Computed values

Q: What does LDA give for CoTa₄P (#97)?
A: The density of states within about 0.4 eV of the Fermi level is 0.689 states/eV per atom.

Q: What does MGGAC give for MoTa₇ (#10)?
A: The density of states within about 0.4 eV of the Fermi level is 1.101 states/eV per atom.